Calculated properties

| compound | space group | system | functional | calculated band gap [eV] | experiment |
|---|---|---|---|---|---|
| H3ILiN | Cmc2_1, No. 36 | - | HSE06 | 5.09 | - |
| YAgCdP2 | P3m1 | start: r²SCAN | GW (G0W0 from r2SCAN) | 1.17 | - |
| Ga2P4Zn | C222_1, No. 20 | - | HSE06 | 1.74 | - |
| LiReO4·H2O | P-1, No. 2 | - | HSE06 | 5.74 | - |
| NiP2Rb2 | Cmcm, No. 63 | - | HSE06 | 1.86 | - |
| F4NSnTa | P4, No. 75 | - | HSE06 | 3.06 | - |
| KBiTi2O6 | P3 | - | HSE06 | 4.70 | K0.5Bi0.5TiO3 (alloy, P4mm): optical gap 3.01 eV (ceramic, direct, UV-visible) |
| AlNaTe2 | I4/mcm, No. 140 | - | PBE | 1.30 | - |